Calculated properties

Crystal; System; Theory; Remark; Shortest bond length between an N atom of the adsorbate and an Mo atom of the surface [Å]
NO on Mo(110) bearing a (2×1) half layer of O at threefold sites; coverage 0.89 per nm², intact; rev-vdW-DF2; a bond of the surface opens; 2.01